Task: estimate the HSE06 result for Nb substituting for Ta in a sheet of tantalum carbosulfide (1-in-14 replacement).
Answer: electronic DOS in a window of about ±0.4 eV centered on the Fermi energy 0.220 states/eV per atom

Task: estimate the r2SCAN result for PtAu2Sn3 (R-3c).
Answer: electronic DOS in a window of about ±0.4 eV centered on the Fermi energy 0.348 states/eV per atom

Q: What does HSEsol give for PtTeSe4 (P-1)?
A: The electronic DOS in a window of about ±0.4 eV centered on the Fermi energy is 0.258 states/eV per atom.

Task: estimate the LDA result for MgAg8Sn2 (C2/m).
Answer: electronic DOS in a window of about ±0.4 eV centered on the Fermi energy 0.283 states/eV per atom

Q: What does HSE06 give for a neutral Au-on-Pd antisite defect (4-fold site) in Ba2Pd3AuSn4 (P-4m2) (30-atom host supercell)?
A: The electronic DOS in a window of about ±0.4 eV centered on the Fermi energy is 0.424 states/eV per atom.

Q: What does PBEsol give for Nb8ReN9 (R3m) (far pair)?
A: The electronic DOS in a window of about ±0.4 eV centered on the Fermi energy is 0.297 states/eV per atom.

Task: estimate the rev-vdW-DF2 result for TaW3SSe7 (Pm).
Answer: electronic DOS in a window of about ±0.4 eV centered on the Fermi energy 0.275 states/eV per atom

Task: estimate the r2SCAN result for ordered Hf0.75Ti0.25N (P4/mmm).
Answer: electronic DOS in a window of about ±0.4 eV centered on the Fermi energy 0.354 states/eV per atom

Task: estimate the mBEEF result for Ti2NbRh2Cu2Al (Pmm2).
Answer: electronic DOS in a window of about ±0.4 eV centered on the Fermi energy 0.765 states/eV per atom

Task: estimate the PBEsol result for Ti substituting for Si in FeSi2 (P4/mmm) (1 in 16).
Answer: electronic DOS in a window of about ±0.4 eV centered on the Fermi energy 0.436 states/eV per atom

Task: estimate the PBEsol result for N substituting for O (next to 4 La) in La2Mo2O7 (I41/amd) (1-in-28 replacement).
Answer: electronic DOS in a window of about ±0.4 eV centered on the Fermi energy 0.345 states/eV per atom, DOS spin polarization near E_F 76.38 %, total spin magnetic moment of the cell 14.98 μB and largest atomic spin magnetic moment 1.187 μB

Q: What does PBEsol give for Ba4Ir2CuAu (Pm)?
A: The electronic DOS in a window of about ±0.4 eV centered on the Fermi energy is 0.692 states/eV per atom and the energy relative to the composition-weighted average of Ba2IrCu and Ba2IrAu in their R3m forms is 0.376 meV/atom.

Q: What does PBEsol give for N substituting for O in Ra2ScPtO6 (Fm-3m) (1-in-24 replacement)?
A: The electronic DOS in a window of about ±0.4 eV centered on the Fermi energy is 0.520 states/eV per atom.

Q: What does PBEsol give for RhPtSi (F-43m)?
A: The electronic DOS in a window of about ±0.4 eV centered on the Fermi energy is 0.326 states/eV per atom.

Q: What does r2SCAN give for TiW2Mo4Al (R-3m)?
A: The electronic DOS in a window of about ±0.4 eV centered on the Fermi energy is 0.765 states/eV per atom.

Q: What does r2SCAN give for CuPSe (Pnma)?
A: The electronic DOS in a window of about ±0.4 eV centered on the Fermi energy is 0.187 states/eV per atom.